Computed values

At the MACE-MPA-0 (machine-learned potential) level, orthorhombic Mg3ZnO4 (space group Cmmm) (-3% biaxial strain in the (001) plane) shows an elastic strain energy of 19.23 meV atom⁻¹ and an avg. in-plane stress (+ = tension) of -10.89 GPa. According to SevenNet-0 (machine-learned potential), rhombohedral Hf3V2N5 (space group R-3m) (+1% biaxial strain in the (0001) plane) has an elastic strain energy of 1.748 meV atom⁻¹ and an avg. in-plane stress (+ = tension) of 2.762 GPa. At the PET-OMat-S (machine-learned potential) level, α-gallium mononitride (+2% uniaxial strain along [1-100]) shows an elastic strain energy of 4.356 meV atom⁻¹ and a uniaxial normal stress (compression negative) of 5.884 GPa. At the PBEsol level, cubic HfNi5 (space group F-43m) (+4.5% shear strain between [110] and [001]) shows an elastic strain energy of 8.247 meV atom⁻¹ and a shear stress component of 4.890 GPa. According to SevenNet-0 (machine-learned potential), Sr2HfTiO6 (space group Amm2) (-3% uniaxial strain along [010], other dimensions held) has an elastic strain energy of 9.895 meV atom⁻¹ and a uniaxial normal stress (compression negative) of -8.103 GPa. At the PET-MAD-S 1.6 (machine-learned potential) level, orthorhombic WTi3Si4 (space group Pmm2) (-1.5% uniaxial strain along [001], other dimensions held) shows an elastic strain energy of 1.986 meV atom⁻¹ and a uniaxial normal stress (compression negative) of -2.725 GPa. At the PBE level, monoclinic InGa2AlO6 (space group Cm) (+0.5% biaxial strain in the (001) plane) shows an elastic strain energy of 0.432 meV atom⁻¹ and an avg. in-plane stress (+ = tension) of 1.472 GPa. At the SevenNet-l3i5 (machine-learned potential) level, monoclinic Mn2Fe2Co (space group Cm) (+3.6% biaxial strain in the (001) plane) shows an elastic strain energy of 8.363 meV atom⁻¹ and an avg. in-plane stress (+ = tension) of 1.730 GPa.